DFT results

formula	space group	system	method	result
Cd3HgS2Se2	R3m	-	r2SCAN	cell volume per atom 27.2 Å3/atom
FrRbAg2Te2	P-3m1, #164	at 1.5 GPa	HSE06	cell parameter a 4.795 Å; unit-cell parameter c 10.57 Å; mass density 6.149 g/cm3; average nearest-neighbor distance 3.121 Å; smallest first-neighbour distance of francium 3.936 Å; longest Fr–X distance (X = first-shell neighbor) 3.940 Å
KSnP	R3m, #160	-	PBEsol	bulk modulus B_0 31 GPa
Ag2CdGeS4	I-4, #82	ε_biax = +2.25% in the (001) plane, all other strains zero	HSE06	average nearest-neighbor distance 2.385 Å; smallest first-neighbour distance of silver 2.601 Å; longest Ag–X distance (X = first-shell neighbor) 2.673 Å